crystal  space group  theory  computed band gap by G0W0, before the exciton [eV]
K4BeAs2  R-3m  G0W0@r2SCAN, before the exciton  2.21
GaBP2O8  I-4  G0W0@r2SCAN, before the exciton  9.32